Au2AlCaBa (space group I-4m2) by r2SCAN meta-GGA -> density of states N(E) averaged over approximately EF ± 0.2 eV 0.622 states/eV per atom, direction-averaged Drude plasma frequency 3.641 eV, free-carrier plasma energy in the ab plane 3.958 eV, c-axis Drude plasma frequency 2.908 eV, bulk resistivity × MFP, directional mean 18.76 10⁻¹⁶ Ω m², ρ0λ within the basal plane 15.64 10⁻¹⁶ Ω m²
Hf3TiN3 (space group R3m) by HSE06 hybrid DFT -> density of states N(E) averaged over approximately EF ± 0.2 eV 0.525 states/eV per atom
InLaMgSr (space group P4mm) by r2SCAN meta-GGA -> density of states N(E) averaged over approximately EF ± 0.2 eV 0.735 states/eV per atom, average band velocity magnitude at EF 3.203 10⁵ m/s, direction-averaged Drude plasma frequency 2.747 eV, free-carrier plasma energy in the ab plane 2.824 eV, c-axis Drude plasma frequency 2.584 eV, bulk resistivity × MFP, directional mean 27.14 10⁻¹⁶ Ω m²
trigonal BaSi2 (space group P-3m1), strained +1.8% in shear between [0001] and [1-100] by DFT-LDA -> density of states N(E) averaged over approximately EF ± 0.2 eV 0.370 states/eV per atom, average band velocity magnitude at EF 5.747 10⁵ m/s, E(ε) − E(0) 1.364 meV/atom, shearing stress 1.014 GPa
TiFeCoGa (space group F-43m) by DFT (PBEsol) -> density of states N(E) averaged over approximately EF ± 0.2 eV 0.192 states/eV per atom, average band velocity magnitude at EF 2.343 10⁵ m/s, G_Hill 124.2 GPa, aggregate Young's modulus Y (VRH) 312.6 GPa, C11 364.1 GPa, C12 141.2 GPa
GaZn2BaGe (space group I-4m2) by HSE06 hybrid DFT -> density of states N(E) averaged over approximately EF ± 0.2 eV 0.382 states/eV per atom
Au3Mo (space group P6_3/mmc) by PBEsol+SOC -> density of states N(E) averaged over approximately EF ± 0.2 eV 1.087 states/eV per atom
RhRuSr2Si2 (space group P-4m2) by r²SCAN+rVV10 -> density of states N(E) averaged over approximately EF ± 0.2 eV 0.548 states/eV per atom